Calculated properties

When Y4GeO8 (space group Pnma) (at 600 K) is calculated with r2SCAN meta-GGA, the frequency below which heat is carried in 100 nm grains (50%) is 88 cm-1 and the frequency below which heat is carried in 100 nm grains (90%) is 294 cm-1.